IrZr in Cmcm, orthorhombic by r²SCAN → bulk modulus 200 GPa
B1 CaPo by r2SCAN+rVV10 → bulk modulus 37 GPa
HfTi2MnCo8 in R3m by r²SCAN → bulk modulus 178 GPa
Ga4GeSb2Te in I-42m, tetragonal by r2SCAN+rVV10 → bulk modulus 55 GPa